Calculated properties

When iron replacing titanium in anatase titanium dioxide (spin state with total moment 4 μB for defect charge 0 and 5 μB for defect charge -1) is calculated with DFT (r2SCAN) (remark: the carrier changes its orbital on the way; the host also self-traps holes; from an extrapolated curve; such barriers missed their lab check, and real ones can be far lower), the classical capture barrier from the configuration-coordinate curves (hole capture at charge -1) is 0.00 eV.